Computed values

Within r2SCAN+rVV10, triclinic Cr1 O7 Si1 Te1 [P1̄] is found to have a formation energy per atom of -1.95 eV atom⁻¹.
CdAl3Sb5 [P2/c] was studied in r2SCAN+rVV10, where its formation energy per atom equals -0.13 eV atom⁻¹.
trigonal Ca1 In2 O2 [P3̄m1] (no spin) was studied in r2SCAN, where its formation energy per atom equals -1.78 eV atom⁻¹.
Within r2SCAN, CuAlNF [I-42d] is found to have a formation energy per atom of -1.12 eV atom⁻¹.